Computed values

When tetragonal AgLa<sub>2</sub>OSc [P4/mmm, no. 123] is calculated with r2SCAN, the magnitude of the O quadrupole coupling constant is 1.59 MHz and the O NQR frequency ν<sub>NQR</sub> (highest line) is 0.477 MHz.